Fe₆Pt₃PdNi₂ (P4/mmm, #123), chromium incorporated on the iron sublattice (site 1 of 3), doped with 16.7% chromium | PBEsol+DMFT | maximum long-time d-shell magnetic moment in the paramagnetic phase: 2.562 μB | largest unscreened (instantaneous) d-shell local moment: 2.788 μB
MgAl₂O₄ spinel, copper incorporated on the magnesium sublattice, doped with 12.5% copper | DFT-r2SCAN | lattice constant a: 8.084 Å | avg. dopant–NN distance (4 neighbors): 1.949 Å | volumetric strain based on volume per atom: -0.014 %
Pt₆SnPb (P4/mmm, #123) | vdW-DF2 | theoretical energy gap: 0.00 eV
AuCu₃Al₂ (I4₁/amd, #141), (001)-oriented surface, 17.2 Å thin film | HSE12s | DOS near EF (about ±0.2 eV): 0.241 states/eV per atom
Fe₅Pt₃PdNi (P4mm, #99) | DFT-PBEsol (remark: without LO-TO splitting) | highest Γ-point phonon frequency: 278 cm⁻¹
Fe₆Co (R3̄m, #166), (0001)-oriented surface, 17.0 Å thin film | DFT-HSE06 | DOS near EF (about ±0.2 eV): 0.374 states/eV per atom | spin polarization near EF: -53.46 % | largest on-site spin moment: 3.242 μB
D022 NbAl₃ (I4/mmm, #139) | SCAN | DOS near EF (about ±0.4 eV): 0.159 states/eV per atom
Pd₆SnBi₂ (Cm, #8) | DFT-r2SCAN | DOS near EF (about ±0.4 eV): 0.363 states/eV per atom